Simulation summary

Formula & Space group & Functional & Remark & E$_{f}$ [eV atom⁻¹] \\
\hline
Hg8 S3 Se1 Te4 & P3m1 & PET-OMat-S (machine-learned potential) & - & -0.1 \\
Ba1 Br3 Fe4 P3 Sr1 & Amm2 & DFT (LDA) & doubtful: it includes the strain energy of another functional's geometry & -0.7 \\
Mo1 S2 Se2 W1 & Cm & PBE+D3(BJ) & - & -0.8 \\
Hf2 O8 Ti1 Zr1 & P2/m & optB88-vdW & doubtful: it includes the strain energy of another functional's geometry & -3.7 \\